Computed values

Calculations on the reaction SiN(CH3)2* → N(CH3)2* + Si* on Si-terminated hexagonal MoSi2(10-11) with RPBE//rev-vdW-DF2 yield an activation barrier from the adsorbed reactant of 0.96 eV.

Calculations on a cubic MgO (110) slab model (rock salt, Fm-3m, 10 cation layers, no substrate) (2×2 in-plane cell, NH takes the place of 2 of the oxygen atoms per 50 Å² of each surface) with LDA on r2SCAN+rVV10 geometries (remark: not checked against measurements) yield a surface energy (mean of both faces, relative to the crystal and free NH3 and H2O at 0 K) of 3.3 J/m², an energy relative to the bulk rock salt (Fm-3m) phase and free NH3 and H2O at 0 K of 510.3 meV per cation and an energy change from the bare film (per O replaced by NH, taking up NH3 and giving off H2O, negative if favorable) of 1.156 eV.